Simulation summary

Task: estimate the r2SCAN result for Ni3Pd2 [R-3m, no. 166].
Answer: ΔE_f 0.07 eV per atom

Task: estimate the r2SCAN result for ordered Ba0.0625Sr0.9375Sc2O4 [Fmm2, no. 42].
Answer: ΔE_f -3.61 eV per atom

Task: estimate the PBEsol result for KSrTa2O6 [P4/mmm].
Answer: ΔE_f -2.90 eV per atom

Q: What does r2SCAN give for Sc2Ni2Ge3 [Cmcm, no. 63]?
A: The ΔE_f is -0.71 eV per atom.

Q: What does r2SCAN give for Lu2ScNi9 [R3m]?
A: The ΔE_f is -0.41 eV per atom.

Q: What does HSE06+D3 give for HgGeTe [P3m1, no. 156]?
A: The ΔE_f is 0.02 eV per atom.

Task: estimate the r2SCANh result for Ba8Nb15AsO48 [Cm, no. 8].
Answer: ΔE_f -3.03 eV per atom

Task: estimate the r2SCAN result for HoPtSb [F-43m].
Answer: ΔE_f -1.38 eV per atom